First-principles data

NbPt in #123, same cell size and shape as NbRh by WC => density of states within about 0.2 eV of the Fermi level 0.729 states/eV per atom, mean Fermi velocity 5.751 10⁵ m/s
D0a NbNi₃, +0.8% (010) biaxial strain by GGA-PBEsol => density of states within about 0.2 eV of the Fermi level 0.653 states/eV per atom, energy relative to the unstrained cell 2.029 meV/atom, mean in-plane stress, positive in tension 3.386 GPa
Co₅Pt in #65 by GGA-PBEsol => density of states within about 0.2 eV of the Fermi level 1.101 states/eV per atom, spin polarisation near the Fermi level -68.40 %, shear modulus (Hill average) 116.4 GPa, Young's modulus (Hill average) 301.4 GPa, largest spin moment on one atom 1.719 μB, Poisson's ratio (Hill average) 0.294
Au₂Ga in #194 by MS-B86bl => density of states within about 0.2 eV of the Fermi level 0.327 states/eV per atom
Al₂B in #164 by SCAN+rVV10 => density of states within about 0.2 eV of the Fermi level 0.254 states/eV per atom
AuZn2Ga in P4/mmm by WC => density of states within about 0.2 eV of the Fermi level 0.280 states/eV per atom
SrMgInZn in #160, same cell size and shape as SrMgAgZn by WC => density of states within about 0.2 eV of the Fermi level 0.619 states/eV per atom, mean Fermi velocity 4.842 10⁵ m/s
AuSn₂In in #119, same cell size and shape as AuAg₂In by LAK => density of states within about 0.2 eV of the Fermi level 0.332 states/eV per atom
Lu4SnC2Sb in P-6m2, on the lattice of Sc4SnC2Sb by GGA-PBEsol => density of states within about 0.2 eV of the Fermi level 0.319 states/eV per atom
Pd3S2 in R32 by r²SCAN => density of states within about 0.2 eV of the Fermi level 0.362 states/eV per atom, Drude plasma energy (mean over directions) 3.223 eV, Drude plasma energy (in the basal plane) 3.165 eV, Drude plasma energy (along c) 3.334 eV, resistivity times mean free path, ρλ (mean over directions) 21.98 10⁻¹⁶ Ω m², resistivity times mean free path, ρλ (in the basal plane) 22.35 10⁻¹⁶ Ω m²
InGaTe in #156, [0001] axis strained uniaxially by -2% by HISS+SOC => density of states within about 0.2 eV of the Fermi level 0.221 states/eV per atom, mean Fermi velocity 7.440 10⁵ m/s, energy relative to the unstrained cell 0.527 meV/atom, uniaxial stress, positive in tension -0.209 GPa
Hf₂MoN in #71 by optB86b-vdW => density of states within about 0.2 eV of the Fermi level 0.667 states/eV per atom, mean Fermi velocity 2.973 10⁵ m/s
RuNi in #129 by PBEsol+SOC => density of states within about 0.2 eV of the Fermi level 1.308 states/eV per atom, mean Fermi velocity 3.416 10⁵ m/s
TiIrGe in P-6m2, -0.75% uniaxial strain along [0001] by v2-sregTM => density of states within about 0.2 eV of the Fermi level 0.656 states/eV per atom, mean Fermi velocity 4.309 10⁵ m/s
Zr₄GaZnC₂ in #187 by AM05 => density of states within about 0.2 eV of the Fermi level 0.626 states/eV per atom
TiNiIrSn in #119 by DFT-LDA (remark: doubtful: the average over energy may be far from the value at the Fermi level itself, and can even change the other way) => density of states within about 0.2 eV of the Fermi level 1.183 states/eV per atom, mean Fermi velocity 1.321 10⁵ m/s
Ti₂AgB₂ in #65 by r²SCAN => density of states within about 0.2 eV of the Fermi level 0.473 states/eV per atom
Pt₃SeS₃Te₂ in #156, -2.4% (0001) biaxial strain by DFT-LDA => density of states within about 0.2 eV of the Fermi level 0.293 states/eV per atom
HfZnAl₂ in #123 by GGA-PBEsol => density of states within about 0.2 eV of the Fermi level 0.255 states/eV per atom, mean Fermi velocity 8.179 10⁵ m/s, Drude plasma energy (mean over directions) 5.780 eV, Drude plasma energy (in the basal plane) 5.642 eV, Drude plasma energy (along c) 6.046 eV, resistivity times mean free path, ρλ (mean over directions) 14.11 10⁻¹⁶ Ω m²
IrAg₂CuAl₄ in #156, [112̄0] axis strained uniaxially by +1.6% by r²SCAN => density of states within about 0.2 eV of the Fermi level 0.226 states/eV per atom, energy relative to the unstrained cell 1.850 meV/atom, uniaxial stress, positive in tension 2.247 GPa
rock salt gallium telluride in #225, sheared by +2.25% between the [001] and [110] axes by rSCAN => density of states within about 0.2 eV of the Fermi level 0.402 states/eV per atom, mean Fermi velocity 11.22 10⁵ m/s, energy relative to the unstrained cell 0.830 meV/atom, shear stress 0.573 GPa
In₂CCl₂ in #164 by GGA-PBEsol => density of states within about 0.2 eV of the Fermi level 0.072 states/eV per atom, shear modulus (Hill average) 12.86 GPa, Young's modulus (Hill average) 32.08 GPa, elastic constant C11 127.4 GPa, elastic constant C12 37.24 GPa, elastic constant C13 1.29 GPa
Zr3ZnN in Pm-3m, on the lattice of Ti3ZnN by HSE => density of states within about 0.2 eV of the Fermi level 0.285 states/eV per atom
ZrMoNiSi3 in Amm2 by r2SCAN+rVV10 => density of states within about 0.2 eV of the Fermi level 0.438 states/eV per atom